{"compound": "burpalite (Na₂CaZrSi₂O₇F₂)", "system": "V_Na, Wyck. 4e, frac. coords [0.11, 0.07, 0.12]", "method": "r²SCAN with HSE06 band edges", "remark": "further charges may be stable", "emission width at 300 K (electron capture at charge 0) [eV]": 0.85}
{"compound": "Bi₂AsS₂", "space_group": "C2/m", "system": "N_S, 4i site at (0.47, 0, 0.76)", "method": "r²SCAN+rVV10 with HSE06 band edges", "transition level above valence band (0/-1) [eV]": 0.00, "transition level below conduction band (0/-1) [eV]": 0.67}
{"compound": "Ba₂IrO₄", "space_group": "I4/mmm", "system": "isolated Hf solute atom", "method": "r2SCAN meta-GGA", "remark": "it replaces Ir", "heat of solution at saturation [eV]": -0.30, "change of volume [Å³ per solute atom]": 8.9}
{"compound": "zinc-blende GaAs", "space_group": "F-43m", "system": "interstitial H next to interstitial H", "method": "HSE06 hybrid DFT", "remark": "shallow levels aren't counted", "only stable charge [e]": 0}
{"compound": "TbCo₂In(101) surface", "space_group": "Pmma", "system": "Tb-terminated, with Co beneath", "method": "r2SCAN meta-GGA", "work function [eV]": 3.07}
{"compound": "HfTiCu2Sn4", "space_group": "P4mm", "system": "(101) surface, ending in Sn over CuSn", "method": "r2SCAN meta-GGA", "work function [eV]": 4.70}
{"compound": "Ba1.3Sr0.7CuO3", "space_group": "Immm", "system": "random alloy", "method": "HSE06 hybrid DFT", "computed band gap [eV]": 2.71}
{"compound": "MnSiO₃(010) surface", "space_group": "P2₁/c", "system": "MnO₂-terminated, with Mn beneath", "method": "r²SCAN+U", "moment within spheres of topmost atoms (Mn) [μB]": 3.91}
{"compound": "FeOCl", "space_group": "Pmmn", "method": "r²SCAN+U+rVV10", "exfoliation energy [meV/Å²]": 14.7, "exfoliation energy [meV/atom]": 30, "layer ionisation energy [eV]": 7.81, "layer electron affinity [eV]": 5.62}
{"compound": "CuBO₂", "space_group": "I4̄2d", "system": "Hᵢ", "method": "r²SCAN with HSE06 band edges", "zero phonon line (hole capture at charge 0) [eV]": 1.46, "relaxation energy (hole capture at charge 0) [eV]": 0.42, "emission peak if radiative (hole capture at charge 0) [eV]": 1.03, "emission width at 300 K (hole capture at charge 0) [eV]": 0.38}
{"compound": "chalcopyrite CuInSe2", "space_group": "I-42d", "system": "(001) surface, ending in half a plane of CuIn over 2 Se", "method": "r2SCAN meta-GGA", "mean surface energy [J/m²]": 0.68, "mean tensile surface stress averaged over directions [N/m]": 0.6}
{"compound": "In₇GaP₈", "space_group": "F4̄3m", "system": "Hᵢ", "method": "HSE06 hybrid DFT", "remark": "further charges may be stable", "transition level above valence band (+1/-1) [eV]": 1.31, "transition level below conduction band (+1/-1) [eV]": 0.09}